Simulation summary

reaction of Ta(NH2)2F3 with NH3 to form Ta(NH2)3F2 and HF in the gas phase by PW6B95-D3(BJ)//ωB97X-D3(BJ) (remark: the same calculation in ωB97M-V missed its lab check on transition metals' reaction enthalpies) => reaction enthalpy at 298 K 91.6 kJ/mol
gas-phase protolysis Pt(CH3)2(cod) + CH3SH → Pt(CH3S)(CH3)(cod) + CH4, cod: 1,5-cyclooctadiene by PBE0-D3(BJ)//ωB97X-D3(BJ) (remark: the same calculation in ωB97M-V missed its lab check on transition metals' reaction enthalpies) => reaction enthalpy at 298 K -109.5 kJ/mol
reaction of TaH3(CH3O)2 with H2 to form TaH4(CH3O) and CH3OH in the gas phase by PW6B95-D3(BJ)//ωB97X-D3(BJ) (remark: the same calculation in ωB97M-V missed its lab check on transition metals' reaction enthalpies) => reaction enthalpy at 298 K 203.1 kJ/mol
reaction of Sn(CH3)2(OH)2 with H2O to form Sn(CH3)(OH)3 and CH4 in the gas phase by ωB97M-V//ωB97X-D3(BJ) => reaction enthalpy at 298 K -46.8 kJ/mol, Gibbs energy of reaction at 100 °C and 1 bar -41.2 kJ/mol, Gibbs energy of reaction at 200 °C and 1 bar -39.7 kJ/mol, Gibbs energy of reaction at 300 °C and 1 bar -38.3 kJ/mol, Gibbs energy of reaction at 400 °C and 1 bar -36.8 kJ/mol
the gas-phase protolysis SiF(OH)3 + H2O → Si(OH)4 + HF by PW6B95-D3(BJ)//ωB97X-D3(BJ) => reaction enthalpy at 298 K 39.5 kJ/mol
the gas-phase ligand exchange IrCl(CO)3 + AlI3 → IrI(CO)3 + AlClI2 by r²SCAN-D4//ωB97X-D3(BJ) (remark: not checked against measurements) => reaction enthalpy at 298 K -44.6 kJ/mol
vapor-phase ligand metathesis of MoOF4 with SiCl4 giving MoOClF3 and SiCl3F by ωB97M-V//ωB97X-D3(BJ) (remark: not checked against measurements) => reaction enthalpy at 298 K -29.8 kJ/mol, Gibbs energy of reaction at 100 °C and 1 bar -38.3 kJ/mol, Gibbs energy of reaction at 200 °C and 1 bar -40.5 kJ/mol, Gibbs energy of reaction at 300 °C and 1 bar -42.7 kJ/mol, Gibbs energy of reaction at 400 °C and 1 bar -45.0 kJ/mol
oxidative addition of SiH2Cl2 to Ir(acac)(cod) in the gas phase, giving Ir(SiH2Cl)(acac)(cod)Cl, acac: acetylacetonate, cod: 1,5-cyclooctadiene by ωB97M-V//ωB97X-D3(BJ) (remark: this method missed its lab check on transition metals' reaction enthalpies) => reaction enthalpy at 298 K -26.3 kJ/mol, Gibbs energy of reaction at 100 °C and 1 bar 45.5 kJ/mol, Gibbs energy of reaction at 200 °C and 1 bar 64.9 kJ/mol, Gibbs energy of reaction at 300 °C and 1 bar 84.2 kJ/mol, Gibbs energy of reaction at 400 °C and 1 bar 103.4 kJ/mol